Simulation summary

Task: estimate the PBE result for NiPtFeMn in Pmmm, no. 47 (ε$_{biax}$ = +0.8% in the (010) plane).
Answer: density of states within about 0.2 eV of the Fermi level 1.072 states/eV per atom, mean Fermi velocity 2.936 10⁵ m/s, spin polarisation near the Fermi level -42.36 %, largest spin moment on one atom 3.231 μB, energy relative to the unstrained cell 0.890 meV/atom and mean in-plane stress, positive in tension 1.380 GPa

Q: What does rev-vdW-DF2 give for WNbCN in Pmm2, no. 25 (ε$_{biax}$ = -3% in the (010) plane)?
A: The density of states within about 0.2 eV of the Fermi level is 0.120 states/eV per atom, the energy relative to the unstrained cell is 50.47 meV/atom and the mean in-plane stress, positive in tension is -25.60 GPa.

Q: What does r2SCAN give for Fe2CoPt in P2/m?
A: The density of states within about 0.2 eV of the Fermi level is 0.795 states/eV per atom, the mean Fermi velocity is 3.299 10⁵ m/s, the spin polarisation near the Fermi level is -66.08 % and the largest spin moment on one atom is 3.016 μB.

Task: estimate the PBEsol result for layered perovskite Sr2MoO4 in I4/mmm (at 6 GPa).
Answer: density of states within about 0.2 eV of the Fermi level 0.335 states/eV per atom

Task: estimate the LDA result for In$_2$Au in Fm-3m, no. 225.
Answer: density of states within about 0.2 eV of the Fermi level 0.345 states/eV per atom and mean Fermi velocity 11.33 10⁵ m/s

Q: What does PBE give for rutile MoO2 in P42/mnm?
A: The density of states within about 0.2 eV of the Fermi level is 0.365 states/eV per atom, the spin polarisation near the Fermi level is 49.81 % and the largest spin moment on one atom is 1.714 μB.

Task: estimate the PBE result for AlRuBi$_2$O$_6$ in P4/mmm, no. 123 (remark: doubtful).
Answer: density of states within about 0.2 eV of the Fermi level 0.359 states/eV per atom

Q: What does PBE give for CuPdCoMn in Pmm2, no. 25?
A: The density of states within about 0.2 eV of the Fermi level is 0.796 states/eV per atom, the mean Fermi velocity is 3.030 10⁵ m/s, the spin polarisation near the Fermi level is -60.88 % and the largest spin moment on one atom is 3.506 μB.

Q: What does PBEsol give for TaIr2NiSi4 in Pm?
A: The density of states within about 0.2 eV of the Fermi level is 0.426 states/eV per atom.

Task: estimate the LDA result for a 2D slab of HfTeSe$_2$.
Answer: density of states within about 0.2 eV of the Fermi level 0.117 states/eV per atom

Q: What does LAK give for ordered NiGe$_{0.5}$Si$_{0.5}$ in P2$_1$/m, no. 11?
A: The density of states within about 0.2 eV of the Fermi level is 0.272 states/eV per atom.

Task: estimate the LDA result for CsCl-type ruthenium monoaluminide (ε$_{biax}$ = +2.4% in the (001) plane).
Answer: density of states within about 0.2 eV of the Fermi level 0.762 states/eV per atom, mean Fermi velocity 5.695 10⁵ m/s, energy relative to the unstrained cell 16.38 meV/atom and mean in-plane stress, positive in tension 8.274 GPa

Task: estimate the PBEsol result for B1 indium mononitride (ε_[001] = -1.6%, uniaxial) (remark: doubtful).
Answer: density of states within about 0.2 eV of the Fermi level 0.021 states/eV per atom

Q: What does PBEsol give for ZrHfCN in P4/mmm, no. 123?
A: The density of states within about 0.2 eV of the Fermi level is 0.234 states/eV per atom, the mean Fermi velocity is 8.521 10⁵ m/s, the shear modulus (Hill average) is 193.6 GPa, the Young's modulus (Hill average) is 465.7 GPa, the elastic constant C11 is 508.5 GPa and the elastic constant C12 is 166.2 GPa.

Q: What does PW91 give for Sn$_2$InCu$_3$Ag$_2$ in Pm, no. 6?
A: The density of states within about 0.2 eV of the Fermi level is 0.342 states/eV per atom.

Q: What does PBE+D3(BJ) give for zirconium(I) bromide in R-3m, no. 166 (+2.4% (0001) biaxial strain, out-of-plane dimension fixed) (remark: doubtful)?
A: The density of states within about 0.2 eV of the Fermi level is 0.172 states/eV per atom.